[r2SCAN] Heusler Ni2ZrGa [Fm-3m], (100) surface, ending in ZrGa over 2 Ni and, on the other side, ending in 2 Ni over ZrGa: mean E_surf = 2.12 J m-2, isotropic part of the mean tensile surface stress = 3.0 N/m
[r2SCAN] (10-10)-oriented ErCuIn surface [P-62m, #189], outermost layer In, subsurface Cu and, on the other side, outermost layer ErCuIn, subsurface In: mean E_surf = 1.44 J m-2, isotropic part of the mean tensile surface stress = 0.9 N/m
[r2SCAN] C14 YOs2 [P63/mmc], (10-11) surface, ending in Os over YOs and, on the other side, ending in YOs over Y: mean E_surf = 2.31 J m-2, isotropic part of the mean tensile surface stress = 3.1 N/m
[r2SCAN] Ca2Bi2O7 [Imma], (110) surface, ending in half a plane of O over O and 2 O: mean E_surf = 0.81 J m-2, occupied surface-state energy relative to the VBM = 0.44 eV, isotropic part of the mean tensile surface stress = 3.0 N/m
[r2SCAN] (110)-oriented Tm2Cu2In surface [P4/mbm, #127], outermost layer Tm, subsurface 2 In and, on the other side, outermost layer Cu, subsurface Tm2Cu2: mean E_surf = 1.43 J m-2, isotropic part of the mean tensile surface stress = 1.0 N/m
[r2SCAN] (110)-oriented SrMg11Ag surface [C2/m, #12], outermost layer SrMg4, subsurface Mg and, on the other side, outermost layer Mg, subsurface Mg and Mg3Ag: mean E_surf = 0.73 J m-2, isotropic part of the mean tensile surface stress = 0.4 N/m
[r2SCAN+U] (10-14)-oriented La3Mn2Sb3O14 surface [R-3m, #166], outermost layer a half layer of O, subsurface 2 O and LaMn2Sb and, on the other side, outermost layer a half layer of O, subsurface La2Sb2O6: mean E_surf = 1.27 J m-2, onset of empty surface states below the bulk CB edge = 0.82 eV, isotropic part of the mean tensile surface stress = 0.9 N/m
[r2SCAN+rVV10] Cu2CdGeTe2Se2 [Fmm2], (111) surface, ending in half a plane of Cd over Se and, on the other side, ending in half a plane of Cd over Te: mean E_surf = 0.55 J m-2, isotropic part of the mean tensile surface stress = 0.2 N/m
[r2SCAN] (01-1)-oriented La5Gd3O12 surface [P1, #1], outermost layer O, subsurface LaO2 and, on the other side, outermost layer LaO, subsurface O: mean E_surf = 0.98 J m-2, occupied surface-state energy relative to the VBM = 0.19 eV, onset of empty surface states below the bulk CB edge = 0.50 eV, isotropic part of the mean tensile surface stress = 0.4 N/m
[r2SCAN+rVV10] (40-1)-oriented Zr3Te4 surface [C2/m, #12], outermost layer Te, subsurface Zr, Te and Zr and, on the other side, outermost layer Te, subsurface Te, Zr and Zr: mean E_surf = 0.83 J m-2, isotropic part of the mean tensile surface stress = 0.6 N/m
[r2SCAN] (011)-oriented LiEu2IrO6 surface [P21/c, #14], outermost layer O, subsurface Eu and, on the other side, outermost layer 2 Li, subsurface O: mean E_surf = 1.01 J m-2, isotropic part of the mean tensile surface stress = -0.1 N/m
[r2SCAN+rVV10] (111)-oriented sulvanite-type copper vanadium telluride surface, outermost layer V, subsurface 4 Te and, on the other side, outermost layer 3 Cu, subsurface 4 Te: mean E_surf = 0.69 J m-2, isotropic part of the mean tensile surface stress = 0.1 N/m
[r2SCAN+U] (10-1)-oriented WP3O9 surface [Cc, #9], outermost layer P, subsurface O and, on the other side, outermost layer O, subsurface O, O and W: mean E_surf = 0.88 J m-2, onset of empty surface states below the bulk CB edge = 1.95 eV, isotropic part of the mean tensile surface stress = -0.4 N/m
[r2SCAN] CsNa2Si17 [Fd-3m], (100) surface, ending in 2 Na over 2 Si and, on the other side, ending in 2 Si over 4 Si: mean E_surf = 0.87 J m-2, isotropic part of the mean tensile surface stress = -0.2 N/m
[r2SCAN] Mn5Si2 [P41212], (001) surface, ending in MnSi over 2 Mn, MnSi and 2 Mn: mean E_surf = 1.75 J m-2, isotropic part of the mean tensile surface stress = 0.3 N/m
[r2SCAN] (110)-oriented Mo2MnB2 surface [P4/mbm, #127], outermost layer Mo, subsurface 2 Mn and, on the other side, outermost layer B, subsurface Mo2B2: mean E_surf = 3.37 J m-2, isotropic part of the mean tensile surface stress = 2.9 N/m